r2SCAN+rVV10 with HSE06 band edges gives Fe on In's site in zinc-blende InP (F-43m) (remark: such peaks were too low in GaN; this method missed its lab check on levels) an emission peak if radiative (hole capture at charge -1) of 0.80 eV.

r2SCAN with HSE06 band edges gives the Si_i defect in ordered In0.125Al0.875N (Cm) (alloy with an ordered atomic arrangement) (remark: a lower state may be missing; not converged with the cell's size; such peaks were too low in GaN) an emission peak if radiative (hole capture at charge -1) of 3.21 eV.

r2SCAN with HSE06 band edges predicts that the Sb_Ge defect in alpha-quartz germanium dioxide (remark: such peaks were too low in GaN; this method missed its lab check on levels) has an emission peak if radiative (hole capture at charge -1) of 1.72 eV.

r2SCAN with HSE06 band edges gives the Re_Ga defect in monoclinic gallium oxide (4i lattice site, nearest-neighbour shell of 6 O atoms, mean separation 2.00 Å) (remark: such peaks were too low in GaN) an emission peak if radiative (electron capture at charge +2) of 1.57 eV.

r2SCAN with HSE06 band edges gives the Ta_Al defect in Al7BN8 (Cm) (atomically ordered alloy, substitution at the 4b Wyckoff site, 4 neighbouring N atoms, average site–N distance 1.90 Å) (remark: such peaks were too low in GaN) an emission peak if radiative (hole capture at charge +1) of 1.97 eV.

r2SCAN with HSE06 band edges + a polaron self-interaction correction gives the Sr_Ga defect in indium gallium zinc oxide (R3m) (remark: such peaks were too low in GaN; this method missed its lab check on levels) an emission peak if radiative (electron capture at charge 0) of 1.18 eV.

r2SCAN with HSE06 band edges gives the Sn_Mg defect in magnesium oxide (remark: such peaks were too low in GaN) an emission peak if radiative (hole capture at charge 0) of 3.15 eV.

r2SCAN with HSE06 band edges gives interstitial Ni in ZrO2 (P42/nmc) (remark: a lower state may be missing; such peaks were too low in GaN) an emission peak if radiative (hole capture at charge +1) of 2.22 eV.

r2SCAN with HSE06 band edges predicts that vanadium on the La site in hexagonal lanthanum oxide (P-3m1) (remark: such peaks were too low in GaN; this method missed its lab check on levels) has an emission peak if radiative (hole capture at charge +1) of 1.53 eV.

r2SCAN with HSE06 band edges + a polaron self-interaction correction gives Mg on Zr's site in ZrSiO4 (I41/amd) (remark: a charge may not be stable; such peaks were too low in GaN) an emission peak if radiative (electron capture at charge -1) of 3.80 eV.

r2SCAN with HSE06 band edges predicts that the B_i defect in zircon-type hafnium silicate (remark: a lower state may be missing; a charge may not be stable; such peaks were too low in GaN) has an emission peak if radiative (hole capture at charge -2) of 4.20 eV.

r2SCAN with HSE06 band edges gives the P_i defect in YAG (YAG) (remark: a lower state may be missing; such peaks were too low in GaN) an emission peak if radiative (hole capture at charge -1) of 2.89 eV.

r2SCAN with HSE06 band edges predicts that Re on Sc's site in ScAl7N8 (Cm) (an ordered alloy) (remark: such peaks were too low in GaN) has an emission peak if radiative (hole capture at charge +1) of 2.04 eV.

r2SCAN with HSE06 band edges predicts that interstitial Cr in anatase TiO2 (I41/amd) (remark: a lower state may be missing; an unsure finite-size correction; such peaks were too low in GaN) has an emission peak if radiative (electron capture at charge +5) of 1.56 eV.

r2SCAN with HSE06 band edges gives the Y_Si defect in 4H-silicon carbide (Wyckoff 2a site, 4-fold coordinated by C, mean neighbour distance 1.88 Å) (remark: such peaks were too low in GaN; this method missed its lab check on levels) an emission peak if radiative (electron capture at charge 0) of 1.81 eV.

r2SCAN with HSE06 band edges predicts that B on N's site in wurtzite GaN (P63mc) (remark: such peaks were too low in GaN) has an emission peak if radiative (hole capture at charge -1) of 1.28 eV.

r2SCAN with HSE06 band edges predicts that the Cr_Cu defect in cuprite cuprous oxide (remark: such peaks were too low in GaN; this method missed its lab check on levels) has an emission peak if radiative (electron capture at charge +1) of 0.95 eV.

r2SCAN with HSE06 band edges predicts that the Pb_Al defect in CuAu-ordered Ga0.5Al0.5As (P-4m2) (alloy with an ordered atomic arrangement) (remark: such peaks were too low in GaN; this method missed its lab check on levels) has an emission peak if radiative (hole capture at charge 0) of 1.21 eV.

r2SCAN with HSE06 band edges + a polaron self-interaction correction gives the Mg_Ti defect in tetragonal barium titanate (remark: the perfect host is probably unstable at 0 K; a charge may not be stable; such peaks were too low in GaN) an emission peak if radiative (electron capture at charge -1) of 1.83 eV.

r2SCAN with HSE06 band edges gives Ta on Zr's site in HfZrO4 (P-1) (an ordered alloy) (remark: such peaks were too low in GaN; this method missed its lab check on levels) an emission peak if radiative (hole capture at charge 0) of 3.73 eV.

r2SCAN with HSE06 band edges + a polaron self-interaction correction gives Sc on Hf's site in HfO2 (Pca21) (remark: a charge may not be stable; such peaks were too low in GaN; this method missed its lab check on levels) an emission peak if radiative (electron capture at charge 0) of 4.02 eV.

r2SCAN with HSE06 band edges gives the Ti_i defect in gallium arsenide (remark: a lower state may be missing; such peaks were too low in GaN) an emission peak if radiative (electron capture at charge +2) of 0.81 eV.

r2SCAN with HSE06 band edges + a polaron self-interaction correction predicts that the Ta_Pb defect in macedonite (lead titanate) (remark: such peaks were too low in GaN) has an emission peak if radiative (hole capture at charge +2) of 1.99 eV.

r2SCAN with HSE06 band edges predicts that the Ni_Al defect in YAl3N4 (Cm) (chemically ordered alloy, 2a site, 4 N neighbors, mean bond length 1.96 Å) (remark: such peaks were too low in GaN; this method missed its lab check on levels) has an emission peak if radiative (electron capture at charge 0) of 1.46 eV.